DFT results

HISS gives the (010) surface of CuNi3 [C2/m] (7.4 Å film) (remark: doubtful: the run may have ended in a false, metastable or unconverged electronic or spin state) a density of states within about 0.2 eV of the Fermi energy of 0.263 states/eV per atom, a spin polarisation near the Fermi level of 3.43 % and a maximum site-projected spin moment of 0.995 μ_B.